Calculations on Ge2Sc6SnZn6 in C2/m, No. 12 with r2SCAN yield a mean bond length between the Ge site and its 2 nearest neighbours of 2.677 angstrom.